DFT results

[PBE] scheelite-type SrMoO4 (I41/a), +1.5% shear strain between [001] and [110]: mean distance to the nearest neighbour = 1.920 Å, shortest distance from O to its first shell of neighbours = 1.783 Å, longest distance from O to its first shell of neighbours = 1.785 Å